Computed values

crystal	case	method	remark	result
a-InGaZnO (In:Ga:Zn = 2:2:1)	O atom (bonded to 1 In, 1 Ga and 1 Zn at 1.84 to 2.11 Å), defect-free quenched configuration #8	r2SCAN with semicore states	such values missed their lab check; a learned potential made the glass	¹⁷O quadrupolar coupling constant C_Q 4.70 MHz
InGaZnO₄ (amorphous, low density, 4.75 g/cm³)	O atom (bonded to 1 In, 1 Ga and 1 Zn; 3.06 Å from the defect) at an O vacancy (charge 0; the missing O was bonded to 2 In and 1 Ga; nearest metals In at 1.7 Å, Ga at 1.7 Å, In at 1.8 Å, Zn at 3.4 Å and In at 3.8 Å)	r²SCAN	such values missed their lab check; a learned potential made the glass; the sign means little, as η is near 1	¹⁷O quadrupolar coupling constant C_Q -4.81 MHz; electric field gradient asymmetry parameter 0.97
amorphous In-Ga-Zn oxide (In:Ga:Zn = 1:2:1)	O atom (bonded to 1 In and 2 Ga; 2.51 Å from the defect) at interstitial H (charge -1; as H on metal; nearest metals In at 1.8 Å, Ga at 2.2 Å, Ga at 2.7 Å, Zn at 3.1 Å and In at 3.1 Å)	HSE06 on r2SCAN geometries	such values missed their lab check; a learned potential made the glass; usually not the lowest form at this charge	¹⁷O quadrupolar coupling constant C_Q 4.59 MHz
amorphous In-Ga-Zn oxide (In:Ga:Zn = 1:3:6)	O atom (bonded to 1 Ga and 2 Zn at 1.82 to 1.94 Å), defect-free, quenched sample 4	r2SCAN with semicore states	such values missed their lab check; a learned potential made the glass	¹⁷O quadrupolar coupling constant C_Q 4.68 MHz
amorphous In-Ga-Zn oxide (In:Ga:Zn = 2:1:1)	O atom (bonded to 3 In at 2.07 to 2.15 Å), defect-free, quenched sample 1	r2SCAN with semicore states	such values missed their lab check; a learned potential made the glass; the sign means little, as η is near 1	¹⁷O quadrupolar coupling constant C_Q -5.13 MHz
a-InGaZnO (In:Ga:Zn = 3:2:1)	O atom (bonded to 3 In and 1 Ga at 1.94 to 2.36 Å), defect-free quenched configuration #2	r2SCAN with semicore states	such values missed their lab check; a learned potential made the glass	¹⁷O quadrupolar coupling constant C_Q 3.31 MHz
a-InGaZnO (In:Ga:Zn = 5:1:6)	O atom (bonded to 3 In and 1 Zn at 2.05 to 2.18 Å), defect-free quenched configuration #1	LAK on r2SCAN geometries	such values missed their lab check; a learned potential made the glass	¹⁷O quadrupolar coupling constant C_Q -1.67 MHz
a-InGaZnO (In:Ga:Zn = 5:1:3)	O atom (bonded to 2 In and 2 Zn; 3.36 Å from the defect) at an O vacancy holding one H (charge +1; as H on metal; the missing O was bonded to 3 In and 1 Zn; nearest metals Zn at 1.6 Å, In at 2.1 Å, In at 2.6 Å, Zn at 3.0 Å and In at 3.0 Å)	r²SCAN	such values missed their lab check; a learned potential made the glass	¹⁷O quadrupolar coupling constant C_Q 1.36 MHz; electric field gradient asymmetry parameter 0.44